First-principles data

Task: estimate the CCSD(T)//ωB97X-D3(BJ) result for the gas-phase dissociation SiMe3(CF3) → SiMe3 + CF3 (remark: not checked against measurements).
Answer: D_0 4.05 eV

Q: What does PBE0-D3(BJ)//ωB97X-D3(BJ) give for the gas-phase dissociation MnCp(CO)(CNMe) → MnCp(CO) + CNMe (CNMe: methyl isocyanide) (remark: not checked against measurements; a ground state's spin is unsure)?
A: The D_0 is 1.14 eV.

Task: estimate the ωB97M-V//ωB97X-D3(BJ) result for the gas-phase dissociation BCl2(hfac) → BCl(hfac) + Cl (hfac: hexafluoroacetylacetonato) (remark: not checked against measurements).
Answer: D_0 2.61 eV

Task: estimate the B2GP-PLYP-D3(BJ)//ωB97X-D3(BJ) result for the gas-phase dissociation CoCp(vtms) → Co(vtms) + Cp (vtms: vinyltrimethylsilane) (remark: not checked against measurements; spin-contaminated; a ground state's spin is unsure).
Answer: D_0 4.28 eV

Q: What does r²SCAN-D4//ωB97X-D3(BJ) give for the gas-phase dissociation MnCp(CO)(SMe2) → Mn(CO)(SMe2) + Cp (remark: not checked against measurements)?
A: The D_0 is 3.69 eV.

Q: What does B2GP-PLYP-D3(BJ)//ωB97X-D3(BJ) give for the gas-phase dissociation Pt(MeCp)HMe2 → Pt(MeCp)Me2 + H (remark: not checked against measurements)?
A: The D_0 is 2.87 eV.

Task: estimate the B2GP-PLYP-D3(BJ)//ωB97X-D3(BJ) result for the gas-phase dissociation Ge(NH2)(dmamp) → Ge(NH2) + dmamp (dmamp: 1-dimethylamino-2-methyl-2-propoxo) (remark: not checked against measurements).
Answer: D_0 4.33 eV

Q: What does CCSD(T)//ωB97X-D3(BJ) give for the gas-phase dissociation LaH(iPr)2 → La(iPr)2 + H (remark: not checked against measurements)?
A: The D_0 is 2.93 eV.